Simulation summary

With r²SCAN, we obtain for zincblende SiGe a bulk modulus B of 86 GPa.
Calculations on cubic Al3GaSb4 (No. 215) with PET-OMat-S (machine-learned potential) yield a bulk modulus B of 49 GPa.
Calculations on monoclinic InGa3P2As2 (No. 6) with GGA-PBEsol yield a bulk modulus B of 72 GPa.
Calculations on rhombohedral Zn2SnGeO6 (No. 146) with SevenNet-0 (machine-learned potential) yield a bulk modulus B of 146 GPa.
Calculations on L10 CuNi with PET-OMat-S (machine-learned potential) yield a bulk modulus B of 178 GPa.
With PBE+D3(BJ), we obtain for In4Se3S (Pm) a bulk modulus B of 28 GPa.
Calculations on monoclinic Bi2Sb4Se6Te3 (No. 12) with PET-OMat-S+D3(BJ) (machine-learned potential) yield a bulk modulus B of 36 GPa.
With SevenNet-0 (machine-learned potential), we obtain for orthorhombic Co2PdNi (No. 47) a bulk modulus B of 208 GPa.